the gas-phase reaction CH2CCHNH2 → CH2CCH + NH2 by CCSD(T)//PBE0-D3(BJ) (remark: not checked against measurements) -> molar enthalpy of reaction at 298 K 318.2 kJ mol⁻¹
gas-phase abstraction reaction of NiCl2 with SiCl3 to give NiCl and SiCl4 by r²SCAN-D4//ωB97X-D3(BJ) (remark: the same calculation in ωB97M-V missed its lab check on transition metals' reaction enthalpies) -> enthalpy change from reactants to products at 298 K -41.7 kJ mol⁻¹
the gas-phase ligand exchange MoO2Cl2 + Ga(CH3)3 → MoO2(CH3)Cl + Ga(CH3)2Cl by PBE0-D3(BJ)//ωB97X-D3(BJ) (remark: not checked against measurements) -> enthalpy change from reactants to products at 298 K -30.9 kJ mol⁻¹
gas-phase ligand-exchange reaction NbH2Cl3 + SiH4 → NbH3Cl2 + SiH3Cl by ωB97M-V//ωB97X-D3(BJ) (remark: not checked against measurements) -> enthalpy change from reactants to products at 298 K 36.4 kJ mol⁻¹, Δ_rG(100 °C, 1 bar) 33.6 kJ mol⁻¹, Δ_rG(200 °C, 1 bar) 32.4 kJ mol⁻¹, Δ_rG(300 °C, 1 bar) 31.2 kJ mol⁻¹, Δ_rG(400 °C, 1 bar) 29.9 kJ mol⁻¹
the gas-phase protolysis B(CH3)3 + PH3 → CH3B(CH3)PH2 + CH4 by PW6B95-D3(BJ)//ωB97X-D3(BJ) -> enthalpy change from reactants to products at 298 K -20.6 kJ mol⁻¹
the gas-phase protolysis Ni(dmap)2 + CH3OH → Ni(CH3O)(dmap) + Hdmap, Hdmap: 1-dimethylamino-2-propanol, dmap: 1-dimethylamino-2-propoxide by ωB97M-V//ωB97X-D3(BJ) (remark: this method missed its lab check on transition metals' reaction enthalpies) -> enthalpy change from reactants to products at 298 K 90.2 kJ mol⁻¹, Δ_rG(100 °C, 1 bar) 61.2 kJ mol⁻¹, Δ_rG(200 °C, 1 bar) 54.0 kJ mol⁻¹, Δ_rG(300 °C, 1 bar) 47.0 kJ mol⁻¹, Δ_rG(400 °C, 1 bar) 40.0 kJ mol⁻¹
the gas-phase ligand exchange Sc(Me-amd)Cp2 + AlCl3 → ScCp2Cl + Al(Me-amd)Cl2, Me-amd: N,N'-dimethylacetamidinate by r²SCAN-D4//ωB97X-D3(BJ) (remark: not checked against measurements) -> enthalpy change from reactants to products at 298 K -86.7 kJ mol⁻¹
gas-phase ligand exchange MoHCp(CO)3 + SiH3N(CH3)2 → Mo(N(CH3)2)Cp(CO)3 + SiH4 by r²SCAN-D4//ωB97X-D3(BJ) (remark: not checked against measurements) -> enthalpy change from reactants to products at 298 K 109.7 kJ mol⁻¹
gas-phase abstraction reaction of Al(CH3)3 with CF3 to give Al(CH2)(CH3)2 and CHF3 by ωB97M-V//ωB97X-D3(BJ) -> enthalpy change from reactants to products at 298 K -34.5 kJ mol⁻¹, Δ_rG(100 °C, 1 bar) -36.2 kJ mol⁻¹, Δ_rG(200 °C, 1 bar) -37.0 kJ mol⁻¹, Δ_rG(300 °C, 1 bar) -37.9 kJ mol⁻¹, Δ_rG(400 °C, 1 bar) -38.9 kJ mol⁻¹
gas-phase ligand-exchange reaction MoH(O)2Cl + BH3 → MoH2(O)2 + BH2Cl by CCSD(T)//ωB97X-D3(BJ) (remark: not checked against measurements) -> enthalpy change from reactants to products at 298 K 56.7 kJ mol⁻¹
gas-phase ligand-exchange reaction SiF2(CH2CH3)2 + Zn(C2H5)2 → SiF(CH2CH3)3 + Zn(C2H5)F by ωB97M-V//ωB97X-D3(BJ) (remark: not checked against measurements) -> enthalpy change from reactants to products at 298 K 38.9 kJ mol⁻¹, Δ_rG(100 °C, 1 bar) 42.8 kJ mol⁻¹, Δ_rG(200 °C, 1 bar) 43.6 kJ mol⁻¹, Δ_rG(300 °C, 1 bar) 44.5 kJ mol⁻¹, Δ_rG(400 °C, 1 bar) 45.3 kJ mol⁻¹
the gas-phase ligand exchange PtF6 + TiCl4 → PtClF5 + TiCl3F by PBE0-D3(BJ)//ωB97X-D3(BJ) (remark: not checked against measurements; strong spin-orbit coupling is left out) -> enthalpy change from reactants to products at 298 K -102.0 kJ mol⁻¹
protolytic elimination of CH4 from Al(CH3O)(CH3)Cl + CH3OH to form Al(CH3O)2Cl in the gas phase by r²SCAN-D4//ωB97X-D3(BJ) -> enthalpy change from reactants to products at 298 K -125.5 kJ mol⁻¹
insertion reaction AlCl3 + GeH2 → Al(GeH2Cl)Cl2 in the gas phase by CCSD(T)//ωB97X-D3(BJ) (remark: the bond is only partly broken in the product) -> enthalpy change from reactants to products at 298 K -116.3 kJ mol⁻¹
protolytic elimination of HCl from GeCl2(OCH3)2 + CH3OH to form GeCl(OCH3)3 in the gas phase by CCSD(T)//ωB97X-D3(BJ) -> enthalpy change from reactants to products at 298 K 17.7 kJ mol⁻¹
gas-phase abstraction reaction of IrCl(CO)3 with SiCl3 to give Ir(CO)3 and SiCl4 by r²SCAN-D4//ωB97X-D3(BJ) (remark: the same calculation in ωB97M-V missed its lab check on transition metals' reaction enthalpies; strong spin-orbit coupling is left out) -> enthalpy change from reactants to products at 298 K -66.0 kJ mol⁻¹